Calculated properties

Calculations on interstitial H in a non-crystalline In-Ga-Zn mixed oxide (In:Ga:Zn = 2:1:2 by moles of metal) (number of atoms: 161, sample index: 3, Fermi level: CBM, reference: ½H₂) with HISS (remark: a learned potential made the glass; not checked against measurements) yield a formation energy of the energetically most favourable site, charge +1 of -0.83 eV, a defect formation energy at the lowest-energy site (q = -1, only the hydride counted for q = -1) of 0.55 eV and an E_form at the most stable site (OH beside 2 trapped e⁻, q = -1) of 0.11 eV.
With HISS, we obtain for O vacancy in amorphous In–Ga–O with a cation ratio In:Ga of 1:1 (number of atoms: 180, sample index: 7, Fermi level: CBM, reference: ½O₂) (remark: a learned potential made the glass; not checked against measurements; corrected for the glass's own relaxation) a formation energy of the energetically most favourable site, charge +2 of 2.90 eV.
Calculations on interstitial H in amorphous InGaZnO4 of low density (4.75 g/cm³) (168-atom sample no. 7, Fermi level at the conduction band minimum, against ½H2) with HSE06 (remark: a learned potential made the glass; not checked against measurements; includes a lasting rearrangement of the glass) yield an E_form at the most stable site (OH beside 2 trapped e⁻, q = -1) of -0.84 eV.
With HSE06, we obtain for oxygen vacancy point defect in non-crystalline Ga₂O₃ (number of atoms: 180, sample index: 2, Fermi level: CBM, reference: ½O₂) (remark: a learned potential made the glass; not checked against measurements) a formation energy of the energetically most favourable site, charge +2 of 3.34 eV and a formation energy of the energetically most favourable site, charge 0 of 2.77 eV.
With DD-PBE0, we obtain for interstitial hydrogen in amorphous indium gallium oxide (In:Ga = 1:5) (number of atoms: 180, sample index: 6, Fermi level: CBM, reference: ½H₂) (remark: a learned potential made the glass; not checked against measurements) a formation energy of the energetically most favourable site, charge +1 of -0.27 eV and a defect formation energy at the lowest-energy site (q = -1, only the hydride counted for q = -1) of 0.07 eV.
Calculations on O vacancy in amorphous In–Ga–O with a cation ratio In:Ga of 1:2 (number of atoms: 180, sample index: 1, Fermi level: CBM, reference: ½O₂) with DD-PBE0 (remark: a learned potential made the glass; not checked against measurements) yield a formation energy of the energetically most favourable site, charge 0 of 2.60 eV.
With DD-PBE0, we obtain for interstitial H in a non-crystalline In-Ga-Zn mixed oxide (In:Ga:Zn = 1:1:2 by moles of metal) (number of atoms: 162, sample index: 7, Fermi level: CBM, reference: ½H₂) (remark: a learned potential made the glass; not checked against measurements; includes a lasting rearrangement of the glass) an E_form at the most stable site (OH beside 2 trapped e⁻, q = -1) of -0.34 eV.
Calculations on interstitial hydrogen in amorphous gallium zinc oxide (Ga:Zn = 5:1) (number of atoms: 174, sample index: 5, Fermi level: CBM, reference: ½H₂) with DD-PBE0 (remark: a learned potential made the glass; not checked against measurements) yield a formation energy of the energetically most favourable site, charge +1 of 0.37 eV, a defect formation energy at the lowest-energy site (q = -1, only the hydride counted for q = -1) of -0.57 eV and an E_form at the most stable site (OH beside 2 trapped e⁻, q = -1) of -0.70 eV.
Calculations on oxygen vacancy in 3:2:1 amorphous In-Ga-Zn oxide (In:Ga:Zn cation ratio) (number of atoms: 174, sample index: 4, Fermi level: CBM, reference: ½O₂) with HSE06 (relaxed in HSE06) (remark: a learned potential made the glass; not checked against measurements) yield a formation energy of the energetically most favourable site, charge +2 of 1.75 eV and a formation energy of the energetically most favourable site, charge 0 of 2.56 eV.
With HSE06 (relaxed in HSE06), we obtain for interstitial H in a non-crystalline In-Ga-Zn mixed oxide (In:Ga:Zn = 5:1:6 by moles of metal) (number of atoms: 162, sample index: 2, Fermi level: CBM, reference: ½H₂) (remark: a learned potential made the glass; not checked against measurements) a formation energy of the energetically most favourable site, charge +1 of -1.09 eV and a defect formation energy at the lowest-energy site (q = -1, only the hydride counted for q = -1) of 0.53 eV.
Calculations on interstitial hydrogen in amorphous indium gallium oxide (In:Ga = 3:1) (number of atoms: 180, sample index: 8, Fermi level: CBM, reference: ½H₂) with r2SCAN (remark: a learned potential made the glass; not checked against measurements; the trap may ionise in a larger cell; includes a lasting rearrangement of the glass) yield an E_form at the most stable site (OH beside 2 trapped e⁻, q = -1) of 0.36 eV.
Calculations on O vacancy in amorphous In–Zn–O with a cation ratio In:Zn of 1:2 (averaged over samples, Fermi level at E_C, chemical potential from ½O₂) with HSE06 (remark: a learned potential made the glass; not checked against measurements) yield a formation energy of the energetically most favourable site, charge +2 of 1.61 eV and a formation energy of the energetically most favourable site, charge 0 of 2.41 eV.
With DD-PBE0, we obtain for interstitial H in amorphous In-Ga-Zn oxide (In:Ga:Zn = 1:3:6) (154-atom sample no. 7, Fermi level at the conduction band minimum, against ½H2) (remark: a learned potential made the glass; not checked against measurements; includes a lasting rearrangement of the glass) an E_form at the most stable site (OH beside 2 trapped e⁻, q = -1) of -0.51 eV.
With r2SCAN, we obtain for interstitial H in a non-crystalline In-Ga-Zn mixed oxide (In:Ga:Zn = 3:1:1 by moles of metal) (number of atoms: 168, sample index: 3, Fermi level: CBM, reference: ½H₂) (remark: a learned potential made the glass; not checked against measurements) a formation energy of the energetically most favourable site, charge +1 of -1.39 eV and a defect formation energy at the lowest-energy site (q = -1, only the hydride counted for q = -1) of 1.30 eV.
With HSE06, we obtain for an O vacancy in amorphous In-Zn oxide (In:Zn = 1:3) (153-atom sample no. 1, Fermi level at the conduction band minimum, against ½O2) (remark: a learned potential made the glass; not checked against measurements) a formation energy of the energetically most favourable site, charge +2 of 2.05 eV and a formation energy of the energetically most favourable site, charge 0 of 2.47 eV.
With HSE06, we obtain for H at an interstitial site in a-In₂O₃ (number of atoms: 180, sample index: 7, Fermi level: CBM, reference: ½H₂) (remark: a learned potential made the glass; not checked against measurements) a defect formation energy at the lowest-energy site (q = -1, only the hydride counted for q = -1) of 1.23 eV.
Calculations on an O vacancy in amorphous Ga-Zn oxide (Ga:Zn = 1:1) (162-atom sample no. 2, Fermi level at the conduction band minimum, against ½O2) with r2SCAN (remark: a learned potential made the glass; not checked against measurements) yield a formation energy of the energetically most favourable site, charge +2 of 2.40 eV and a formation energy of the energetically most favourable site, charge 0 of 3.12 eV.
Calculations on interstitial hydrogen in amorphous indium zinc oxide (In:Zn = 2:1) (number of atoms: 168, sample index: 1, Fermi level: CBM, reference: ½H₂) with r2SCAN (remark: a learned potential made the glass; not checked against measurements) yield a formation energy of the energetically most favourable site, charge +1 of -1.59 eV and a defect formation energy at the lowest-energy site (q = -1, only the hydride counted for q = -1) of 1.16 eV.
Calculations on interstitial H in a non-crystalline In-Ga-Zn mixed oxide (In:Ga:Zn = 1:3:2 by moles of metal) (number of atoms: 168, sample index: 8, Fermi level: CBM, reference: ½H₂) with DD-PBE0 (remark: a learned potential made the glass; not checked against measurements) yield a formation energy of the energetically most favourable site, charge +1 of -0.25 eV and a defect formation energy at the lowest-energy site (q = -1, only the hydride counted for q = -1) of -0.10 eV.
With HISS, we obtain for interstitial H in a non-crystalline In-Ga-Zn mixed oxide (In:Ga:Zn = 2:1:1 by moles of metal) (number of atoms: 171, sample index: 2, Fermi level: CBM, reference: ½H₂) (remark: a learned potential made the glass; not checked against measurements) a formation energy of the energetically most favourable site, charge +1 of -0.66 eV, a defect formation energy at the lowest-energy site (q = -1, only the hydride counted for q = -1) of 0.38 eV and an E_form at the most stable site (OH beside 2 trapped e⁻, q = -1) of -0.58 eV.
With HISS, we obtain for interstitial hydrogen in amorphous indium zinc oxide (In:Zn = 1:1) (number of atoms: 162, sample index: 3, Fermi level: CBM, reference: ½H₂) (remark: a learned potential made the glass; not checked against measurements) a formation energy of the energetically most favourable site, charge +1 of -1.10 eV and a defect formation energy at the lowest-energy site (q = -1, only the hydride counted for q = -1) of 0.79 eV.
With DD-PBE0, we obtain for an O vacancy in amorphous Ga-Zn oxide (Ga:Zn = 1:5) (150-atom sample no. 2, Fermi level at the conduction band minimum, against ½O2) (remark: a learned potential made the glass; not checked against measurements) a formation energy of the energetically most favourable site, charge +2 of 3.68 eV.
With HSE06 (relaxed in HSE06), we obtain for interstitial hydrogen in amorphous indium zinc oxide (In:Zn = 1:5) (number of atoms: 150, sample index: 4, Fermi level: CBM, reference: ½H₂) (remark: a learned potential made the glass; not checked against measurements; includes a lasting rearrangement of the glass) an E_form at the most stable site (OH beside 2 trapped e⁻, q = -1) of 0.41 eV.
With r2SCAN, we obtain for interstitial H in amorphous In-Ga-Zn oxide (In:Ga:Zn = 2:3:1) (174-atom sample no. 4, Fermi level at the conduction band minimum, against ½H2) (remark: a learned potential made the glass; not checked against measurements; includes a lasting rearrangement of the glass) an E_form at the most stable site (OH beside 2 trapped e⁻, q = -1) of 0.13 eV.